DFT results

r2SCAN+rVV10 predicts that Br3GeK (P21/m, #11) has a mean electron effective mass of 0.52 electron masses.

DFT (r2SCAN) predicts that H4O5RbSb (P-1, #2) has a mean electron effective mass of 0.50 electron masses.

r2SCAN+rVV10 gives TlHfS2Cl (P21/m) a mean electron effective mass of 0.92 electron masses.

r2SCAN+rVV10 gives GeLi2SrTe4 (I-42m, #121) a mean electron effective mass of 0.30 electron masses.

r2SCAN+U predicts that Co2CuF9 (C2, #5) has a mean electron effective mass of 1.90 electron masses.

r2SCAN+rVV10 gives KLiTe3Zr (P21/m, #11) a mean electron effective mass of 0.75 electron masses.

r2SCAN+rVV10 gives C13H15ClN4O3 (P1, #1) a mean electron effective mass of 16.00 electron masses.

DFT (r2SCAN) gives AgCuS (Pnma, #62) a mean electron effective mass of 1.10 electron masses.

r2SCAN+rVV10 predicts that RbTl2TaSe4 (I-42m) has a mean electron effective mass of 1.40 electron masses.

r2SCAN+rVV10 gives Cs2KNbTe4 (I-42m) a mean electron effective mass of 0.90 electron masses.

r2SCAN+rVV10 gives AsAuSe (Pca21, #29) a mean electron effective mass of 0.33 electron masses.

r2SCAN+U+rVV10 gives Cl6CrKLi (C2, #5) a mean electron effective mass of 7.50 electron masses.

r2SCAN+rVV10 gives O13P4W (P-1, #2) a mean electron effective mass of 2.40 electron masses.

DFT (r2SCAN) predicts that Cd3F2O2 (P21/c, #14) has a mean electron effective mass of 0.28 electron masses.

r2SCAN+rVV10 predicts that Br6PbTc (C2/m, #12) has a mean electron effective mass of 7.40 electron masses.

DFT (r2SCAN) gives MgCO3 (Pnma) a mean electron effective mass of 2.00 electron masses.